{"compound": "KMg2BO3Br2", "space_group": "#155", "method": "GGA-PBEsol", "static dielectric constant": 4.5}
{"compound": "La2Ba2S3OCl2", "space_group": "#6", "method": "GGA-PBEsol", "remark": "doubtful", "hole mass (harmonic mean over directions) [m_e]": 3.213}
{"compound": "LiZrNO", "space_group": "#187", "method": "GGA-PBEsol", "electron effective mass [m_e]": 0.52}
{"compound": "TiCuGaAl", "space_group": "Pmmm", "method": "PET-OMAD-S (machine-learned potential)", "remark": "without LO-TO splitting", "highest zone-center phonon [cm-1]": 344}
{"compound": "WVGeSi3", "space_group": "Cm", "method": "HSE", "calculated band gap [eV]": 0.00}
{"compound": "VIrCo", "space_group": "#194", "method": "SG4", "density of states within about 0.2 eV of the Fermi level [states/eV per atom]": 0.713, "shear modulus (Hill average) [GPa]": 160.6, "Young's modulus (Hill average) [GPa]": 410.0, "elastic constant C11 [GPa]": 541.7, "elastic constant C12 [GPa]": 219.0, "elastic constant C13 [GPa]": 158.8}
{"compound": "Au6AgPd", "space_group": "Cmmm", "method": "GGA-PBEsol", "lowest optical phonon at the zone centre (negative if imaginary) [cm⁻¹]": 61.83}
{"compound": "RbKPb2S3", "space_group": "#8", "method": "HSE", "formation energy [eV/atom]": -0.79}
{"compound": "Nb2Cu3", "space_group": "#71", "method": "vdW-DF2", "density of states within about 0.2 eV of the Fermi level [states/eV per atom]": 0.788}
{"compound": "SrMg2As2", "space_group": "#164", "method": "GGA-PBEsol", "lowest optical phonon at the zone centre (negative if imaginary) [cm⁻¹]": 106.4, "mean lattice thermal conductivity at 300 K [W/(m K)]": 7.218, "lattice thermal conductivity across the c axis at 300 K [W/(m K)]": 7.373, "lattice thermal conductivity along the c axis at 300 K [W/(m K)]": 6.907, "mean lattice thermal conductivity at 300 K with a single isotope of each element [W/(m K)]": 7.301}
{"compound": "ordered Rb0.5Cs0.5ScS2", "space_group": "#187", "method": "GGA-PBEsol", "elastic constant C13 [GPa]": 28.24, "elastic constant C33 [GPa]": 106.7, "elastic constant C44 [GPa]": 30.50, "Poisson's ratio (Hill average)": 0.246, "longitudinal speed of sound in a polycrystal [km/s]": 4.976, "transverse speed of sound in a polycrystal [km/s]": 2.888}
{"compound": "TiPtCu4", "space_group": "#216", "method": "SG4", "volume [Å³/atom]": 12.5}